First-principles data

Q: What does r²SCAN+rVV10 give for tetragonal Fe2Al3 (I4/mmm, No. 139)?
A: The spin polarisation near the Fermi level is -19.73 % and the largest spin moment on one atom is 0.066 μB.

Q: What does WC give for rock-salt chromium monocarbide (-1% biaxial strain in the (001) plane) (remark: doubtful)?
A: The spin polarisation near the Fermi level is 33.14 % and the largest spin moment on one atom is 0.554 μB.

Task: estimate the GGA-PBEsol result for MnTiVO4 (Cm) (+1.6% biaxial strain in the (010) plane, other dimensions held).
Answer: spin polarisation near the Fermi level -56.45 %, largest spin moment on one atom 4.188 μB and mean in-plane stress, positive in tension 6.194 GPa

Q: What does HISS give for cubic CoPt7 (Fm-3m, No. 225) (+2% biaxial strain in the (001) plane)?
A: The spin polarisation near the Fermi level is -33.74 % and the largest spin moment on one atom is 2.570 μB.

Q: What does BEEF-vdW give for tetragonal Pt5NiZn4 (P4/mmm, No. 123) (remark: doubtful)?
A: The spin polarisation near the Fermi level is -45.46 %.

Task: estimate the HISS result for tetragonal CeAu2Sn2 (I4/mmm, No. 139).
Answer: spin polarisation near the Fermi level -0.70 %

Q: What does GGA-PBEsol give for Mn3P (I-4) (+1.6% uniaxial strain along [001])?
A: The spin polarisation near the Fermi level is -3.17 % and the uniaxial stress, positive in tension is 5.061 GPa.

Q: What does GGA-PBEsol give for tetragonal gadolinium ditelluride (P4/nmm, No. 129) (+1% uniaxial strain along [001])?
A: The spin polarisation near the Fermi level is -77.18 %, the largest spin moment on one atom is 6.725 μB, the energy relative to the unstrained cell is 0.853 meV/atom and the uniaxial stress, positive in tension is 0.915 GPa.